First-principles data

| crystal | symmetry | case | method | remark | result |
|---|---|---|---|---|---|
| adsorbed PO on the Si-terminated (011) facet of IrSi (axes chosen so that b < a < c) | - | - | RPBE//rev-vdW-DF2 | the same calculation in rev-vdW-DF2 missed its lab check | E_f [H2O(g)/PH3(g)/H2(g) reference] -1.24 eV |
| Mo at the Σ9 (221)[1-10] symmetric tilt grain boundary in fcc Cu | - | one solute atom per 0.77 nm² | DFT (r2SCAN) | not checked against measurements | E(solute at its as-cleaved free-surface site) − E(solute on a substitutional site in bulk Cu) 0.25 eV |
| reaction Ru(Cp)* + H* → Ru* + CpH* on Ru(0001) | - | - | rev-vdW-DF2 | the saddle is only one stage's, and another may be higher; DFT didn't follow the whole path | breaking Ru-C bond distance at the TS 2.81 Å; d(C–H) at the transition state for the incipient bond 1.12 Å; absolute value of the transition-state imaginary frequency, frozen slab 102 cm^-1; net Bader charge of the adsorbate at the transition state -0.38 e; zero-point energy correction to the forward activation energy 0.02 eV |
| Mo(110) (clean surface) | - | surface Mo atom (bonded to 10 Mo, and to 2 O and Ru of the adsorbate; 0.2 Å above the adsorbate-free surface's top heavy atom) beside reacted RuO4 (split into ORu (on Mo) and 3 × O (on Mo)), coverage 0.89 per nm² | RPBE ΔSCF on r2SCAN+rVV10 geometries | its lab check passed, but had no case like this; other products may be lower | Mo 3d5/2 BE (vs. EF, one-point calibration to experiment) 228.17 eV; EB(Mo 3d5/2) − EB(substrate Mo 3d5/2) 0.27 eV |
| SiH2 on Co/Si-terminated CoSi2(110) | - | - | optB88-vdW//rev-vdW-DF2 | the same calculation in rev-vdW-DF2 missed its lab check | ΔE_form (ref. SiH4(g) and H2(g)) -0.57 eV |
| InGaZnO4 with an amorphous structure | - | Ga atom (bonded to 4 O; 3.95 Å from the defect) at an O vacancy (charge 0; the missing O was bonded to 2 In and 1 Ga; nearest metals Ga at 1.7 Å, In at 1.9 Å, In at 2.7 Å, In at 3.5 Å and In at 3.6 Å) | DFT (r2SCAN) | not checked against measurements; a learned potential made the glass; with the core hole its sign may differ | initial-state contribution to the Ga 1s binding energy shift from the average over Ga atoms in the defect-free film -0.13 eV; initial-state Ga 1s core-level binding energy shift relative to the same atom in the defect-free structure 0.04 eV |
| gaseous Rh(EtCp)(cod) | - | name: (1,5-cyclooctadiene)(ethylcyclopentadienyl)rhodium | ωB97X-D3(BJ) | - | Hirshfeld charge of the rhodium atom 0.35 e; Hirshfeld partial charge on the C5H4Et ligand -0.12 e; Hirshfeld charge on the 1,5-cyclooctadiene ligand -0.23 e |
| a 5-layer stack of WSe2 in AbA BcB CaC BcB CaC stacking | - | sites lettered from the bottom, anions in capitals | HSE06-D3(BJ) on r2SCAN+rVV10 geometries | not checked against measurements | electrostatic potential step Δφ across the slab (vacuum above minus below) -91.0 mV; out-of-plane polarization P_2D (positive upward) -0.806 pC/m |
| 4H-SiC | P63mc | gallium on the carbon site, 4H polytype, hexagonal (h) C site, charge -1 | r2SCAN + T-matrix | not checked against measurements; the defect's scattering is probably a little low; a weak resonance can come from the cell's size | frequency of resonant phonon scattering 5.1 THz |
| aqueous acid–base equilibrium [VO(OH)3] ⇌ H⁺ + [VO2(OH)2]⁻ | - | - | r2SCAN-D4/SMD//B3LYP-D4 with 12 explicit outer waters | the same calculation in ωB97M-V/SMD missed its lab check; the method's mean absolute error on like measurements is 2.6 log units | pKa value at 25 °C 1.3 |
| bixbyite In2O3 | - | defect pair of a hydrogen interstitial and an indium vacancy defect, charge -1, spin 1/2, on the In site with 6 O at a mean 2.19 Å, about C1 symmetry, nucleus: In with 6 O at 2.13 to 2.26 Å, 4.77 Å from the atom with the most spin | hybrid DFT (HSE06) | this charge is never the stable one | ¹¹⁵In nuclear quadrupole coupling constant -90.6 MHz; asymmetry of the EFG tensor 0.77; Voronoi spin population of the atom 0.001 electrons; PAW-sphere s spin population of the atom -0.001 electrons; d-orbital spin population in the atom's PAW sphere 0.001 electrons |
| a-Si2N2O (NH2: 1.7 nm⁻², OH: 3.4 nm⁻², NH: 3.4 nm⁻²) | - | reaction N-H* + MoCl5 → N-MoCl4* + HCl at a full inhibitor layer of (dimethylamino)trimethylsilane (bound by SiMe3(NMe2) + H* → SiC3H9* + C2H7N; 2.5 per nm²), less one molecule per cell,, 1.18 nm² cell, gas at 10 Pa | transition-state theory on rev-vdW-DF2//r2SCAN+rVV10 | not checked against measurements; its edge-sharing tetrahedra may be unusually reactive; one patch of a glass that a learned potential made; the slab has a lower form; with estimated vibrations | log10 of the site-normalized net reaction rate in s⁻¹ at 250 °C, with competing channels neglected -5.5; log10 of the site-normalized net reaction rate in s⁻¹ at 400 °C, with competing channels neglected -4.7; log10 of the site-normalized net reaction rate in s⁻¹ at 550 °C, with competing channels neglected -4.1 |
| a-SiO2 functionalized with OH at 4.1 groups/nm² | - | Si atom (in a molecule with no bond to the surface; bonded to N and 3 C) of intact adsorbed SiMe3(NMe2), coverage 0.69 per nm² | r2SCAN ΔSCF on r2SCAN+rVV10 geometries | not checked against measurements; one small patch, and a learned potential made the glass; the surface is metastable, as it has a lower form | chemical shift of the silicon 2p3/2 binding energy relative to Si with one N and 3 C neighbours in N,N-dimethyltrimethylsilylamine vapour 0.13 eV; initial-state part of the Si 2p3/2 shift (relative to Si bonded to N and 3 C in gaseous SiMe3(NMe2)) 0.78 eV; final-state (screening) part of the Si 2p3/2 shift (relative to Si bonded to N and 3 C in gaseous SiMe3(NMe2)) -0.65 eV |
| an isolated pair of neutral Ne and Y atoms | - | lowest electronic state found, head-on collision, by centre-of-mass energy | scalar-relativistic MP2 | not checked against measurements | minimum approach distance at an energy of 1 eV 2.127 Å; minimum approach distance at an energy of 3 eV 1.785 Å; minimum approach distance at an energy of 10 eV 1.484 Å; minimum approach distance at an energy of 30 eV 1.211 Å; minimum approach distance at an energy of 300 eV 0.683 Å; minimum approach distance at an energy of 1000 eV 0.4647 Å |
| hydroxylated monoclinic ZrO2(-111), with 4.5 bridging OH per nm², carrying the product of O-H* + Ru(EtCp)2 → O-Ru(EtCp)* + EtCpH | - | reaction Ru(EtCp)* + H2 → RuH(EtCp)* + H* (with that H on an atom that held the fragment), 1.33 nm² cell, gas at 10 Pa | transition-state theory on optB88-vdW//r2SCAN+rVV10 | not checked against measurements; the precursor's own reaction is doubtful; the product can fall back, so it assumes a further step that takes 1 s | log10 of the site-normalized net reaction rate in s⁻¹ at 150 °C, with competing channels neglected -15.1; log10 of the site-normalized net reaction rate in s⁻¹ at 250 °C, with competing channels neglected -14.2; log10 of the site-normalized net reaction rate in s⁻¹ at 350 °C, with competing channels neglected -13.6; log10 of the site-normalized net reaction rate in s⁻¹ at 450 °C, with competing channels neglected -13.2 |
| the aqueous cleavage of the Si-N bond of Si(NH2)3-NHSiH3 (a cluster model of silicon nitride) by acetic acid | - | 3 further explicit waters, etchant at 1 mol/L, associative path | ωB97M-V/C-PCM//B3LYP-D4 | this method missed its lab check | Gibbs free energy of the reactant complex relative to the separated reactants at 25 °C 26.5 kJ/mol; Gibbs energy of activation for TS1 measured from the separated reactants (Si-O formation and H transfer, 25 °C) 53.3 kJ/mol; free energy of intermediate 1 (adduct) at 25 °C with respect to the separated reactants -0.7 kJ/mol; TS2 free energy vs. free reactants (2 H transfers, 25 °C) 23.1 kJ/mol; G_rel of intermediate 2 (adduct, 25 °C, reference: reactants at infinite separation) -26.4 kJ/mol; ΔG(isolated reactants → TS3) at 25 °C with the Si-O bond forming in TS3 20.4 kJ/mol |
| β-phase Ga2O3 (C2/m) at a doping level of 1.6×10²¹ cm⁻³ (Sb substituting for 4.17% of the Ga atoms) | - | periodic array of neutral dopants, site beside 6 O, at the undoped r2SCAN lattice, site symmetry m, no spin-orbit coupling | HSE06 on r2SCAN geometries | not checked against measurements; another form is close in energy, and other methods may prefer it; one dopant per cell can't show mixed charge states | ratio of free-carrier concentration in the host bands to dopant concentration 0.00 |
| dissociation of adsorbed CCCHO into adsorbed CHCC and O on Rh(211) | - | - | harmonic transition-state theory on optB88-vdW//rev-vdW-DF2 | the same calculation in rev-vdW-DF2 missed its lab check on barriers | decadic logarithm of the forward rate coefficient in s⁻¹ at 200 °C 2.0; decadic logarithm of the forward rate coefficient in s⁻¹ at 300 °C 3.9; decadic logarithm of the forward rate coefficient in s⁻¹ at 400 °C 5.2; 300 °C reverse rate constant per site at unit coverages, log10(k/s⁻¹) 1.9 |
| a shorted capacitor of wurtzite GaN (0001) between Ni(111) electrodes | - | 8 cation planes thick, fcc Ni strained to fit the film, abrupt single-domain model | RPBE on r2SCAN+rVV10 geometries | the same calculation in HSE06 missed its lab check; in GaN, electron barriers came out too high and hole barriers too low | electron Schottky barrier height with polarization pointing away from the interface 0.66 eV; Φn (P pointing toward the interface) 1.16 eV; hole SBH at the interface on the tail side of the polarization vector 1.33 eV; hole Schottky barrier height with polarization pointing toward the interface 0.83 eV |
| β-Ga2O3 | - | defect pair of lithium on the gallium site and chlorine on the oxygen site, in its lowest form at each charge | DFT (r2SCAN) | the supercell may bias an open shell's anisotropy; not checked against measurements | lowest principal value of the defect elastic dipole, q = +1, Fermi energy at the valence-band maximum (expansion positive) 7.4 eV; intermediate principal component of the defect elastic dipole in charge state +1, Fermi energy at the valence-band maximum, positive for a defect that expands the host 12.6 eV; elastic dipole tensor, max. principal value (q = +1, EF at VBM, > 0 for expansion) 13.9 eV |
| gas-phase reaction SiMe3(O2CH) → SiMe3 + O2CH | - | - | PBE0-D3(BJ) | - | shortest Si-O distance to the leaving ligand in the reactant 1.715 Å; upper end of the range of Si–O distances to the leaving ligand in the optimized reactant structure 2.983 Å; total Mayer-Wiberg bond order to the leaving ligand 0.68; k_rel (relaxed force constant) of the bond undergoing dissociation 318 N/m; atoms-in-molecules (AIM) charge on the leaving ligand in the reactant -0.86 e; electronic dissociation energy with fragments kept at their geometries in the reactant 523 kJ/mol |
| V_O with added H near the a-Al2O3/a-In3GaZn2O8 interface | - | 1.3 Å into the amorphous Al2O3 from interface 1 | DFT (r2SCAN) | one site in one model; the passivant doesn't stay bonded at the defect; its depth differs with its charge; this method missed its lab check | length of the O-H bond, charge +3 0.967 Å; harmonic ν(O-H) at charge state +3 3750 cm^-1; O-H stretch wavenumber with anharmonic correction, charge +3 3581 cm^-1; harmonic O–deuterium stretch wavenumber, q = +3 2730 cm^-1; O-D local vibrational mode (LVM) frequency with anharmonic correction, charge state +3 2640 cm^-1 |
| anatase TiO2 with 1 Pb for Ti and 2 interstitial H in 8 formula units | - | lowest arrangement found, stress-free, space group P2 | DFT (PBEsol) | not checked against measurements | frequency of the lowest optical mode at Γ in the 26-atom cell without LO-TO splitting 53 cm^-1; ω_max(Γ) (optical modes, 26-atom cell, no LO-TO splitting) 3284 cm^-1 |
| Si(111), with one H on each top Si atom, then modified (added H: 1.7 per nm²) | - | recoil ejection of SiH from the surface, kick along the outward normal to the group SiH as a whole, which has 3 Si-Si bonds to the surface and whose Si lies 1.50 Å below the highest atom, 1.15 nm² cell at 0 K, one trajectory after a recoil of 9.896 eV | r2SCAN molecular dynamics | - | magnetic moment summed over the atomic spheres of the SiH at 6.73 fs 0.00 μ_B; magnetic moment summed over the atomic spheres of the SiH at 13.92 fs 0.00 μ_B; magnetic moment summed over the atomic spheres of the SiH at 22.43 fs 0.00 μ_B; magnetic moment summed over the atomic spheres of the SiH at 33.52 fs 0.00 μ_B; magnetic moment summed over the atomic spheres of the SiH at 47.79 fs 0.33 μ_B; magnetic moment summed over the atomic spheres of the SiH at 70.28 fs 0.28 μ_B |
| gas-phase reaction MoOCl4 + HOSiH2OSiH2OH → MoO(OSiH2OSiH2OH)Cl3 + HCl | - | second reactant: a molecular model of a pair of neighbouring silanols; surface modeled: silica | transition-state theory with Eckart tunneling on PBE0-D3(BJ)//ωB97X-D3(BJ) | not checked against measurements; a proton relay through the neighboring OH wasn't searched, and can be far lower | decadic logarithm of the reaction rate constant in cm³ per molecule per second at 100 °C in the high-pressure limit -16.0; decadic logarithm of the reaction rate constant in cm³ per molecule per second at 200 °C in the high-pressure limit -16.0; decadic logarithm of the reaction rate constant in cm³ per molecule per second at 300 °C in the high-pressure limit -16.0; decadic logarithm of the reaction rate constant in cm³ per molecule per second at 400 °C in the high-pressure limit -16.0 |
| wz-AlN with a cation-site B concentration of 8.33% | - | (0001) film at -2% biaxial strain, one quasi-random Al44B4N48 cell | DFT (PBEsol) | the same calculation in r2SCAN+rVV10 missed its lab check | ε∞,⊥ 4.57; extraordinary component of the high-frequency dielectric tensor, E ∥ c 4.85 |
| Cu2O(100) model of Cu native oxide with 5.6 bridging OH nm⁻² compared with amorphous SiO2 with 4.1 OH nm⁻² | - | initial uptake of MoCl5 after the inhibitor (dimethylamino)trimethylsilane (100 Pa; a layer with a one-molecule gap in each cell wherever it stays), precursor at 10 Pa | transition-state theory on r2SCAN+rVV10 (no better than guessing on published processes) | this method missed its lab check on sticking probabilities; first steps on ideal surfaces, not a film's selectivity; one patch of a glass that a learned potential made; the slab has a lower form; this approach missed its lab check on selectivity; uptake on oxidised Cu may be too high | orders of magnitude in uptake-rate ratio, oxidized Cu over SiO2, at 250 °C 6.2 |
| the reaction NiI2* → NiI* + I* on Al/Ni-terminated NiAl(110) | - | - | rev-vdW-DF2 | this method puts whole depositions too far uphill | reaction energy relative to isolated adsorbed species, without coadsorbate interactions 0.27 eV |
| zinc-blende Si0.5Ge0.5 | - | tungsten on the silicon site, an ordered alloy, net spin 2 μB at charge 0 and 1 μB at charge -1 | r2SCAN + one-dimensional multiphonon theory with HSE06 coupling | the same atoms are lower as another defect; the spin is unsure; one charge would lose its carrier to a band; such values missed their lab check badly, and real capture can be far faster | direct MPE electron capture cross section at room temperature (initial charge 0) 6.5e-18 cm² |
| charge-compensated La/Ti co-doped polar orthorhombic ZrO2 (Pca2_1) with La on 12.5% and Ti on 6.25% of cation sites and vacancies on 3.12% of O sites | - | stress-free, one quasi-random Zr26La4Ti2O62 cell, single domain, axis 1 the long one and 3 along the polarization as counted from fluorite | r2SCAN+rVV10 | not checked against measurements; the polar phase is strongly distorted; functionals disagree widely | e33 piezoelectric coefficient -0.15 C/m2 |
| GaP | - | copper interstitial, charge +1, no free-carrier scattering, 1e20 defects/cm³ | HSE06 (partly with r2SCAN force constants) + T-matrix and Boltzmann transport | the same calculation in r2SCAN missed its lab check on dopants that give free carriers; the defect's scattering is probably a little low; may not be converged in the phonon mesh | lattice thermal conductivity κL at 200 K 56.0 W/mK; lattice thermal conductivity κL at 400 K 30.3 W/mK; lattice thermal conductivity κL at 600 K 21.6 W/mK |
| ferroelectric orthorhombic HfO2 | - | titanium on the hafnium site, net spin 2 μB at charge +2 and 1 μB at charge +1 | HISS | the same atoms are lower as another defect; such values missed their lab check | structural relaxation energy of the q = +2 state from the atomic positions of the q = +1 state 1.44 eV; Huang–Rhys factor S for relaxation in charge state +2 from the geometry of charge state +1 45; effective phonon energy at charge +2, +2/+1 configuration coordinate 28 meV; structural relaxation energy of the q = +1 state from the atomic positions of the q = +2 state 1.47 eV; Huang–Rhys factor S for relaxation in charge state +1 from the geometry of charge state +2 45; effective phonon energy at charge +1, +2/+1 configuration coordinate 29 meV |